Computed values

| crystal | system | functional | remark | solute segregation energy from its most stable site in bulk Rh to the most favourable segregation site (negative for exothermic segregation) [eV] |
|---|---|---|---|---|
| H at the Σ3 (111)[1-10] symmetric tilt grain boundary (coherent twin) in fcc Rh | 1.33 solute atoms per nm² | RPBE | the same calculation in r2SCAN missed its lab check; the solute's site lies off the boundary plane | 0.01 |